Simulation summary

Hf₆YLa₇ [Amm2, No. 38] by HSE => computed bandgap 0.00 eV
PdEuGe₃ (100) [I4mm, No. 107], 4.4 Å film by HISS (remark: doubtful: it includes the strain energy of another functional's geometry) => specific surface energy 0.81 J m-2